First-principles data

Formula	Space group	Method	Bulk modulus [GPa]
orthorhombic WRu3O8	Immm	r2SCAN	261